crystal  space group  theory  shear modulus [GPa]  elastic modulus (E) [GPa]
Ba4SrH4(CN2)3  P4/mbm, No. 127  DFT (r2SCAN)  26  66
IrW  P4/mmm, No. 123  DFT (r2SCAN)  211  529